r2SCAN meta-GGA run on Mg12Ga6Sn [R-3, #148] finished: mean Bader charge (Mg) = 1.34 e, mean Bader charge (Ga) = -2.12 e, mean Bader charge (Sn) = -3.31 e
r2SCAN meta-GGA run on Rb2BaPa2O7 [I4/mmm, #139] finished: mean Bader charge (Rb) = 0.85 e, mean Bader charge (Ba) = 1.60 e, mean Bader charge (Pa) = 2.91 e, mean Bader charge (O) = -1.30 e
r2SCAN+U run on Co2Fe3Nb(PO4)6 [R3, #146] finished: mean Bader charge (Co) = 1.52 e, mean Bader charge (Fe) = 2.07 e, mean Bader charge (Nb) = 2.98 e, mean Bader charge (P) = 3.90 e, mean Bader charge (O) = -1.48 e
r2SCAN meta-GGA run on Sr3Pd20Ge6 [Fm-3m, #225] finished: mean Bader charge (Sr) = 1.38 e, mean Bader charge (Pd) = -0.33 e, mean Bader charge (Ge) = 0.41 e